First-principles data

formula  symmetry  case  method  result
Gd3BiO3  C2/m  -  r²SCAN  average second-order on-site IFC of Gd atoms 168 N/m; average second-order on-site IFC of Bi atoms 87 N/m; average second-order on-site IFC of O atoms 132 N/m
TmPS  Pnma  at a temperature of 300 K  r²SCAN  size of cubic forces relative to harmonic forces in per cent for classical thermal motion 16; four-phonon share of heat-carrying phonon scattering in per cent 6; Wigner coherence term as a percentage of total κL 3
Ba2YSe3  C2/m  -  r2SCAN+rVV10  average second-order on-site IFC of Ba atoms 79 N/m; average second-order on-site IFC of Y atoms 81 N/m; average second-order on-site IFC of Se atoms 83 N/m
SrGeOSe2  P212121  at 300 K  r²SCAN  phonon frequency below which 50% of the heat is carried 32 cm⁻¹; phonon frequency below which 90% of the heat is carried 214 cm⁻¹